Computed values

[In(CH4N2S)(H2O)5]3+ (solvent: water) (octahedral, singlet, ligand bound by 1 S; ligand, in any protonation state: thiourea) was studied in B3LYP-D4/C-PCM with no outer waters, where its d(In–S_ligand) equals 2.501 Å, its d_min(In–OH2) equals 2.227 Å and its longest In–O(aqua) distance equals 2.241 Å.